Computed values

RPBE predicts that GaAlTe3(010) surface (Cc, monoclinic) (remark: relaxed again to a volume 12% larger than its try's) has a RPBE ΔE_ads(*H) of 0.33 eV.